Simulation summary

| Formula | System | Theory | Remark | Arrhenius activation energy of the reaction from the adsorbed state (250 °C) [eV] | Log10 of the rate constant of the reaction from the adsorbed state in s⁻¹ (250 °C) | Log10 of the reverse rate constant in s⁻¹ (250 °C) | Log10 of the reaction probability per collision (250 °C) |
|---|---|---|---|---|---|---|---|
| amorphous SiO2 with 4.1×10¹⁴ OH/cm² | reaction OH* + CF3COOH → O2CCF3* + H2O, 1.45 nm² supercell, gas pressure 10 Pa | transition-state theory on ωB97M-V//r2SCAN+rVV10 | r2SCAN+rVV10 missed its lab check on sticking probabilities; one patch of a glass that a learned potential made; the slab has a lower form | 1.13 | 0.7 | 4.4 | -8.6 |